DFT results

We ran PBEsol on a substitutional Ni impurity (site 1 of 2) in hexagonal elemental manganese in P63/mmc (16.7% Ni) (remark: doubtful: the average over energy may be far from the value at the Fermi level itself, and can even change the other way) and found that its DOS near EF (about ±0.4 eV) is 1.385 states/eV per atom. We ran r²SCAN on tetragonal SrAgAl6 in P4/mmm and found that its cell length a is 4.407 Å and its unit-cell edge length c is 8.519 Å. We ran PBEsol on a (010)-cut slab of silver aluminum ditelluride (about 9 Å thick ({110} on the underlying cubic axes)) and found that its CBM depth below vacuum is 4.12 eV. When a (100)-oriented tetragonal PdCuIn4 surface in I422 (13.2 Å film) is calculated with r²SCAN, the vacuum work function is 4.17 eV.